| Compound | Case | Functional | Remark | −k_B d ln k_des/d(1/T) of the gaseous product at 250 °C [eV] | log10 k in s⁻¹ for the product desorption step at 250 °C |
|---|---|---|---|---|---|
| methylated a-SiO₂ (SiOCH model) with 2.8 Si-CH₃ and 1.4 OH per nm² | reaction O-H* + Hf(NMe2)4 → O-Hf(NMe2)3* + HNMe2 (Hf(NMe2)4 = tetrakis(dimethylamido)hafnium) at a full inhibitor layer of bis(dimethylamino)dimethylsilane (bound by SiMe2(NMe2)2 + H* → SiC4H12N* + C2H7N; 0.7 per nm²), 1.45 nm² supercell, gas pressure 10 Pa | transition-state theory on optB88-vdW//r²SCAN+rVV10 | not checked against measurements; one patch of a glass that a learned potential made; the slab may have a lower form; with estimated vibrations | 0.72 | 10.8 |
| amorphous Si3N4 with 4.3 NH2 and 4.3 NH per nm² | reaction N-H* + HBpin → N-B(pin)* + H2 (HBpin = pinacolborane), 1.16 nm² cell, gas at 10 Pa | transition-state theory on optB88-vdW//r²SCAN+rVV10 | not checked against measurements; its edge-sharing tetrahedra may be unusually reactive; one patch of a glass that a learned potential made; the slab has a lower form | 0.00 | 12.3 |